Simulation summary

formula & symmetry & method & result \\
\hline
MnH2I2 & C2/m & r2SCAN+U+rVV10 & manganese electric field gradient (Vzz) -0.084 ×10²¹ V/m²; EFG asymmetry (Mn) 0.28; unsigned quadrupole coupling constant (QCC) of Mn 0.669 MHz; highest Mn NQR frequency 0.198 MHz; hydrogen electric field gradient (Vzz) 3.25 ×10²¹ V/m²; EFG asymmetry (H) 0.00 \\
K3Yb(PO4)2 & C2/m & r2SCAN shifted to the HSE06 gap & RI (long-wavelength limit) 1.56; optical permittivity ε_opt 2.43; refractive index at a wavelength of 589 nm 1.57; static electronic birefringence 0.016; 589 nm birefringence 0.019; νd 65 \\